compound  space group  case  method  remark  result  measured
Rb2LaScS4  P-3m1  -  PET-MAD-S 1.6 (machine-learned potential)  -  elastic constant C44 25.39 GPa; Poisson's ratio (Hill average) 0.248; longitudinal speed of sound in a polycrystal 4.657 km/s; transverse speed of sound in a polycrystal 2.694 km/s; elastic Debye temperature 294.9 K  -
CdAsP  P3m1  -  PBEsol  without LO-TO splitting  highest zone-center phonon frequency 290 cm⁻¹  -
Cd4SnTe5  #139  -  LDA  -  volume 27 Å³ per atom  -
Ba2CN2BrI  #8  P = 6 GPa  r2SCAN  -  lattice constant a 10.60 Å; lattice constant b 4.638 Å; lattice constant c 7.086 Å; density 5.003 g/cm³; mean distance to the nearest neighbour 2.221 Å; shortest distance from Br to its first shell of neighbours 3.263 Å  -
CaY3  #123  -  r2SCAN  -  density 3.595 g/cm³; mean distance to the nearest neighbour 3.579 Å; lattice constant a 3.677 Å; lattice constant c 10.48 Å; shortest distance from Y to another atom 3.546 Å  -
ordered BiSe0.5S0.5  #160  -  HSE06  -  formation energy -0.1 eV per atom  -
ordered In0.4Al0.6Sb  #44  -  PBEsol  -  volume 31 Å³ per atom  -
Rb2CrBr4  I4/mmm  -  r²SCAN+rVV10  -  net magnetic moment 0.6 μB per atom  -
YAlSn  #187  -  LDA  -  density of states within about 0.2 eV of the Fermi level 0.180 states/eV per atom; mean Fermi velocity 4.522 10⁵ m/s  -
ordered Ba0.5Sr0.5O  #123  -  r²SCAN+D3(BJ)-ATM  -  volume 19 Å³ per atom  -
In4Te3  #166  -  HSEsol  -  calculated band gap 0.0 eV  In4Te3 (In4Se3 type, orthorhombic, Pnnm): band gap 0.48 eV (direct)
Co3AlGa2  #164  -  PBEsol  -  formation energy -0.4 eV per atom  -
Ni4MgSb  #12  -  LDA  -  volume 12 Å³ per atom  -
NbReSSe3  #156  -  r²SCAN+rVV10  doubtful: the cells may be in different spin or electronic states, so their differences needn't come from the stated change  net magnetic moment 0.0 μB per atom  -
ScAgCuAl  #216  -  PBEsol  -  formation energy -0.4 eV per atom  -
TiNbMo4  F-43m  -  LDA  -  calculated band gap 0.0 eV  -
Al2SSe2  #109  -  PBEsol  -  elastic Debye temperature 227.1 K  -
Mg2ZrN2  #164  uniaxial strain ∥ [0001]: -1%  rSCAN  -  calculated band gap 0.0 eV  -
PtIr2  P-3m1  -  OFR2  -  volume 14 Å³ per atom  -
BaCaNi  #11  -  HSE06  -  calculated band gap 0.0 eV  -
PtPd3  I4/mmm  -  HISS  -  density of states within about 0.2 eV of the Fermi level 1.225 states/eV per atom; mean Fermi velocity 3.657 10⁵ m/s  -
La3GaC  #221  -  HSE06  -  volume 28 Å³ per atom  -
CaCuGa6  P4/mmm  -  BLYP  -  density of states within about 0.2 eV of the Fermi level 0.207 states/eV per atom  -
Ti2GaN  #166  P = 20 GPa  PBEsol+DMFT  -  largest lasting moment of a d shell in the paramagnet 0.063 μB; largest instantaneous moment of a d shell 1.546 μB; mass enhancement of the quasiparticles 1.160  -
LuAl  #221  -  PBEsol  -  bulk modulus 73 GPa  -
Ba3Hf2ZrO9  #164  -  PBEsol  -  formation energy -3.4 eV per atom  -
ZrNbB4  #51  2/2 superlattice  PET-OMat-S (machine-learned potential)  -  volume 10 Å³ per atom  -
Ga2ScAsS3  #8  -  r2SCAN  -  formation energy -1.0 eV per atom  -
TiRu2RhAl2  #99  -  SOGGA  -  volume 13 Å³ per atom  -
ZnAlSbTe  #160  -  HSE06  -  volume 29 Å³ per atom  -
MnCoNi10  C2/m  -  HSE06  -  calculated band gap 0.0 eV  -
SrAu2Al2  #139  -  r2SCAN  -  resistivity at 300 K 16 μΩ cm  -